Computed values

formula & symmetry & case & method & remark & result \\
\hline
C$_6$H$_{20}$CuMnO$_{16}$ & P$\bar{1}$ & - & r²SCAN + spin-orbit coupling & - & magnetocrystalline anisotropy constant 0.015 MJ/m³; E$_{MCA}$ 0.017 meV per magnetic atom \\
F6 Sn1 Sr1 & Fm$\bar{3}$m & Al$_{\mathrm{Sn}}$, in the growth limit that most favours this defect & r²SCAN with HSE06 band edges & further charges may be stable & formation energy with the Fermi level at midgap 0.93 eV \\
La2MgZnS5 & Cmc21 & holes & HSE06 + spin-orbit coupling & - & maximum power factor divided by relaxation time at 900 K 28 ×10¹⁰ W/(m K² s) \\
trigonal GeO$_2$(10$\bar{1}$1) on top of Si$_2$CN$_4$(100) & - & - & r²SCAN+rVV10 & - & work of interfacial separation 2.38 J/m2; interface dipole potential -0.13 eV \\
FeRh4 & C2/m & - & r²SCAN + spin-orbit coupling & - & magnetocrystalline anisotropy constant 0.43 MJ/m³; E$_{MCA}$ 0.18 meV per magnetic atom \\
C$_7$H$_8$MnN$_4$O$_3$ & P$\bar{1}$ & - & r²SCAN + spin-orbit coupling & - & magnetocrystalline anisotropy constant 0.0026 MJ/m³; E$_{MCA}$ 0.0035 meV per magnetic atom \\
monolayer BiBrTe stacked on monolayer In2Se3-tet & - & - & r²SCAN+rVV10 with HSE06 band edges & this method failed a lab check: barrier for holes & VBO (In$_2$Se$_3$-tet − BiBrTe) 0.367 eV \\
Ag1 Ga4 Ir1 Sc2 & Amm2 & - & r2SCAN & - & electric field gradient V$_{zz}$ at Ir 12.0 ×10²¹ V/m²; η of the EFG at Ir 0.09; magnitude of C$_Q$(Ir) 237 MHz; highest NQR transition frequency for Ir 119 MHz \\
GaNbO4 & C2/m & Nb vacancy, in the growth that favours it most & r²SCAN with HSE06 band edges & further charges may be stable & defect formation energy at the valence band maximum (q = +3) 3.20 eV; defect formation energy at the valence band maximum (q = +2) 4.77 eV; defect formation energy at the valence band maximum (q = +1) 5.68 eV; defect formation energy at the valence band maximum (q = 0) 6.74 eV; defect formation energy at the valence band maximum (q = -1) 8.76 eV; defect formation energy at the valence band maximum (q = -2) 11.72 eV \\
Cr1 Ge1 Mo2 & P4$_2$/mmc & - & r2SCAN & - & Néel transition temperature 537 K \\
Ir1 P1 Y1 & I4$_1$md & - & r2SCAN & - & electric field gradient V$_{zz}$ at Ir 34.5 ×10²¹ V/m²; η of the EFG at Ir 0.38; magnitude of C$_Q$(Ir) 681 MHz; highest NQR transition frequency for Ir 349 MHz \\
Hg1 S4 Zn3 & Pmn2$_1$ & - & r2SCAN & - & hole polaron effective mass 1.1 mₑ \\